crystal, space group, theory, ΔHf [eV per atom]
B2NSb, R3m, GGA-PBE, 0.8